Computed values

TiCpCl3 adsorbed on Si-terminated C54-TiSi2(111) precovered with 8.8 Cl per nm², slab cell with a surface area of 1.36 nm²
functional: rev-vdW-DF2
remark: the surface itself rearranges; the layer rearranges into a lower form than its reference; the search may have missed a lower arrangement of the layer; may include a further rebuilding of the surface
longest Ti-C bond length in the adsorbate: 2.38 Å
d(C–C) in the adsorbate: 1.42 Å
longest Ti-Cl bond length in the adsorbate: 2.24 Å